First-principles data

hexagonal YPt2Ge in P63/mmc by r2SCAN+rVV10 → density ρ 12.45 g cm⁻³, atomisation energy per atom 6.19 eV/atom, density of states at the Fermi energy 0.42 per eV per atom
rhombohedral FeCrF6 in R-3 by r2SCAN+U → density ρ 3.82 g cm⁻³